Calculated properties

[r2SCAN meta-GGA] Cu₅Co₂Ni₅ (No. 12): formation energy = 0.08 eV per atom
[HSE06 hybrid DFT] Cs2K2HfS4 (C222): formation energy = -1.43 eV per atom